{"formula": "ordered Mg0.75Cd0.25Te", "sg": "P-43m", "case": "Bi atom occupying a Cd lattice site, chemically ordered alloy", "xc": "DD-RSH-CAM", "shortest Bi–Te bond length, q = +2 [Å]": 2.95, "Bi off-site displacement, q = +2 [Å]": 0.01, "shortest Bi–Te bond length, q = +1 [Å]": 3.00, "Bi off-site displacement, q = +1 [Å]": 0.01, "shortest Bi–Te bond length, q = 0 [Å]": 3.00, "Bi off-site displacement, q = 0 [Å]": 0.78}